r2SCAN+rVV10 run on Si(100)-(2×1), with one H on each dimer atom, Ir atom (in C10H14IrO4; bonded to 4 O, and to Si of the surface) of the adsorbed product of the step Si-H* + Ir(acac)3 → Si-Ir(acac)2* + Hacac, coverage 0.85 per nm² (remark: the product may have lower forms) finished: d_min(Ir–O) = 2.00 Å, largest bond length d(Ir–O) = 2.01 Å, Ir–Si bond length to the surface = 2.31 Å, vertical offset Δz from the highest non-H atom of the pre-adsorption surface = 2.5 Å